Task: estimate the PBEsol result for a (101) slab of tetragonal hafnium tungsten oxide HfWO<sub>4</sub> (space group P4/mmm) (8.6 Å thick film).
Answer: surface energy 1.08 J/m2

Task: estimate the PBEsol result for a (010) slab of orthorhombic intermetallic IrPd<sub>2</sub> (space group Cmmm) (11.6 Å thick film).
Answer: surface energy 2.77 J/m2

Task: estimate the PBEsol result for a (11-20) slab of trigonal Mg<sub>3</sub>STe<sub>2</sub> (space group P-3m1) (6.0 Å thick film).
Answer: surface energy 0.71 J/m2

Q: What does SevenNet-0 (machine-learned potential) give for a (010) slab of monoclinic sodium zinc tin oxide Na<sub>2</sub>ZnSnO<sub>4</sub> (space group C2/m) (6.3 Å thick film)?
A: The surface energy is 1.07 J/m2.

Task: estimate the MACE-MPA-0 (machine-learned potential) result for a (111) slab of L12 AlFe<sub>3</sub> (space group Pm-3m) (8.3 Å thick film).
Answer: surface energy 1.96 J/m2

Task: estimate the PBE result for a (110) slab of half-Heusler MgPtSb (space group F-43m) (9.0 Å thick film).
Answer: surface energy 0.86 J/m2

Task: estimate the rev-vdW-DF2 result for a (100) slab of tetragonal Ga<sub>2</sub>AlNAs<sub>2</sub> (space group I-4m2) (5.7 Å thick film).
Answer: surface energy 0.83 J/m2

Task: estimate the r2SCAN result for a (11-20) slab of WC-type niobium nitride (7.4 Å thick film) (remark: doubtful: it includes the strain energy of another functional's geometry).
Answer: surface energy 3.17 J/m2

Q: What does PET-MAD-S 1.6 (machine-learned potential) give for the (100) surface of Al2AsSb (space group P-4m2) (19.1 Å film)?
A: The surface energy is 0.71 J/m2.

Task: estimate the PBE result for a (10-10) slab of ε-tantalum nitride (space group P-62m) (12.1 Å thick film).
Answer: surface energy 2.70 J/m2

Task: estimate the r2SCAN result for a (001) slab of galena (lead sulfide) (18.0 Å thick film).
Answer: surface energy 0.22 J/m2

Q: What does r2SCAN give for a (11-20) slab of rhombohedral gallium aluminum arsenide GaAlAs<sub>2</sub> (space group R3m) (6.0 Å thick film)?
A: The surface energy is 0.84 J/m2.

Task: estimate the EAM (force field) result for a (001) slab of orthorhombic intermetallic Pd<sub>2</sub>Au (space group Cmcm) (9.9 Å thick film).
Answer: surface energy 1.42 J/m2

Q: What does PET-OMAD-S (machine-learned potential) give for a (11-20) slab of trigonal Sn<sub>3</sub>C<sub>2</sub>Ge (space group P3m1) (3.8 Å thick film)?
A: The surface energy is 0.81 J/m2.

Task: estimate the MACE-MPA-0 (machine-learned potential) result for a (010) slab of monoclinic W<sub>3</sub>Ge<sub>2</sub>Si<sub>4</sub> (space group C2/m) (4.6 Å thick film).
Answer: surface energy 1.61 J/m2

Task: estimate the r2SCAN result for a (110) slab of B11 ZrAg (7.3 Å thick film).
Answer: surface energy 1.62 J/m2

Q: What does PW91 give for the (100) surface of marcasite-type FeSe2 (space group Pnnm) (11.7 Å film) (remark: doubtful: it includes the strain energy of another functional's geometry)?
A: The surface energy is 1.45 J/m2.

Task: estimate the PBE result for a (010) slab of orthorhombic RhWO<sub>2</sub>S<sub>2</sub> (space group Cmmm) (16.0 Å thick film) (remark: doubtful: it includes the strain energy of another functional's geometry).
Answer: surface energy 0.57 J/m2

Q: What does WC give for the (111) surface of L12 AuAg3 (space group Pm-3m) (9.6 Å film) (remark: doubtful: it includes the strain energy of another functional's geometry)?
A: The surface energy is 1.01 J/m2.

Task: estimate the PBEsol result for a (100) slab of monoclinic TeSe (space group C2) (16.7 Å thick film).
Answer: surface energy 0.52 J/m2

Q: What does PET-OMat-S (machine-learned potential) give for a (100) slab of orthorhombic cobalt copper germanide CoCuGe<sub>2</sub> (space group Pmn2<sub>1</sub>) (5.2 Å thick film)?
A: The surface energy is 1.25 J/m2.

Task: estimate the PBEsol result for the (001) surface of InBeN (space group Cmce) (7.5 Å film).
Answer: surface energy 1.61 J/m2

Q: What does PBEsol give for a (110) slab of B1 hafnium carbide (4.9 Å thick film) (remark: doubtful: it includes the strain energy of another functional's geometry)?
A: The surface energy is 4.01 J/m2.
Experiment gives HfC (phase not stated) a mean surface energy of 1.825 J/m² (1773 K, multiphase equilibrium).

Task: estimate the PW91 result for a (110) slab of cubic intermetallic Ga<sub>2</sub>Cu (space group Fm-3m) (10.2 Å thick film) (remark: doubtful: it includes the strain energy of another functional's geometry).
Answer: surface energy 0.81 J/m2